{"formula": "2H-tungsten(IV) selenide", "case": "antisite W on the Se sublattice, in the growth that favours it most", "xc": "r2SCAN+rVV10 with HSE06 band edges", "remark": "further charges may be stable", "defect formation energy ΔHD,q (q = +1, EF = EV) [eV]": 4.51, "defect formation energy ΔHD,q (q = 0, EF = EV) [eV]": 5.21, "defect formation energy ΔHD,q (q = -1, EF = EV) [eV]": 6.28, "defect formation energy ΔHD,q (q = -2, EF = EV) [eV]": 8.47}
{"formula": "Cd2Mg2Se3Te", "sg": "C2, No. 5", "case": "Li incorporated on the Cd sublattice, in the growth that favours it most", "xc": "r2SCAN+rVV10 with HSE06 band edges", "remark": "further charges may be stable", "energy of defect formation with the Fermi level at the gap centre [eV]": 0.50}